With HSE, we obtain for Li substituting for Zn in SrMg2Zn2Ge2 (R-3m) (1 in 8) (remark: doubtful) a density of states within about 0.4 eV of the Fermi level of 0.168 states/eV per atom.
Calculations on the point defect Sr_K in scheelite-type KRuO4 (1/4 substitution) with r²SCAN (remark: doubtful) yield a substitution energy of -3.3 eV.
With LDA, we obtain for CsInVCl6 (P312) (remark: not the ground state) a mean electron mass of 0.80 m_e.
Calculations on GaAl5As3Sb3 (Pm) with LDA yield a theoretical widest gap near the Fermi level of 0.672 eV and a theoretical gap between filled and empty levels of 0.672 eV.
With r²SCAN, we obtain for a nanosheet of Y2GeCl2 (R-3m) (number of layers: 3) an ionization energy of 4.4 eV.
With HSE, we obtain for ScPdCuNi3 (R3m) a density of states within about 0.4 eV of the Fermi level of 0.508 states/eV per atom.
Calculations on the neutral point defect Va_Ti in Ti2Rh6B (Fm-3m) (36-atom simulation cell) with r²SCAN yield a density of states within about 0.4 eV of the Fermi level of 0.611 states/eV per atom.
Calculations on Sr6RhGa2 (P-62m) with r2SCAN+SOC yield a density of states within about 0.2 eV of the Fermi level of 0.576 states/eV per atom.